Ta2Cr2MoFe [C2/m, No. 12]; AM05; magnetization M: 0.32 μB/atom
LaScPd2Ga2 (10-10) [P-3m1, No. 164], film thickness 15.4 Å; BLYP (remark: doubtful: it includes the strain energy of another functional's geometry); γ_surf: 0.99 J m-2
MoPO5 [P4/n]; DFT (r2SCAN); largest local spin magnetic moment μ_spin: 0.872 μB
Ta11Ru [C2/m], neutral Ta vacancy (site 4 of 5), 24-atom cell; DFT (PBEsol); electronic DOS in a window of about ±0.4 eV centered on the Fermi energy: 1.078 states/eV per atom